First-principles data

Q: What does DFT-LDA give for N [Immm] (at 4.5 GPa)?
A: The m_e* is 1.06 m₀.

Task: estimate the DFT-LDA result for NaPb2S4Y [P2/m, monoclinic] (remark: doubtful).
Answer: m_e* 0.33 m₀

Q: What does HSE06+D3(BJ) give for InS3Sb [P3m1, trigonal]?
A: The m_e* is 0.24 m₀.

Q: What does GGA-PBEsol give for BaCa2O9Sc4 [R-3m, rhombohedral]?
A: The m_e* is 0.61 m₀.

Q: What does r²SCAN give for Ca2GaSe4 [P21/c]?
A: The m_e* is 0.51 m₀.

Task: estimate the HSE06+D3(BJ) result for CF3I [Cmce, orthorhombic].
Answer: m_e* 8.26 m₀

Task: estimate the r²SCAN+D4 result for C20H16Br2 [P-1] (at 6 GPa) (remark: doubtful: the cell isn't fully relaxed).
Answer: m_e* 1.10 m₀

Task: estimate the GGA-PBEsol result for MgCd3Zn6S10 [Pm].
Answer: m_e* 0.16 m₀